First-principles data

| formula | symmetry | system | theory | remark | surface energy σ [J/m^2] | experimental value |
|---|---|---|---|---|---|---|
| trigonal Ce2PON | P3m1 | (01-12) surface plane | r2SCAN | - | 1.05 | - |
| orthorhombic yttrium oxybromide (YOBr) | Pmmn | (001) surface plane | r²SCAN+rVV10 | - | 0.10 | - |
| rhombohedral Ce2BaNa2As4 | R-3m | (0001) surface plane | r²SCAN+rVV10 | - | 0.30 | - |
| hexagonal NbNaO2 | P6_3/mmc | (0001) surface plane, same facet, different termination | r2SCAN | may be polar | 1.92 | - |
| trigonal ZrLiTe2 | P-3m1 | (01-12) surface plane | r²SCAN+rVV10 | - | 0.52 | - |
| orthorhombic NiLuC2 | Amm2 | (102) surface plane, NM calculation | r²SCAN+rVV10 | - | 2.08 | - |
| full-Heusler SnZrRu2 | - | (111) surface plane | r2SCAN | - | 2.60 | - |
| orthorhombic Bi4ThCa | Cmcm | (010) surface plane | r²SCAN+rVV10 | - | 0.63 | - |
| cubic lithium phosphide (Li3P) | Fm-3m | (311) surface plane | r²SCAN+rVV10 | perhaps lowered by a distortion | 0.82 | - |
| Ba2Bi | I4/mmm | (001) surface | PBE | - | 0.30 | - |
| fcc metallic lead | - | (111) surface plane | PBE | - | 0.30 | Pb (fcc, Fm-3m): mean surface energy 0.56 J/m² |
| RhSn2 | I4/mcm | (110) surface | r2SCAN | - | 0.87 | - |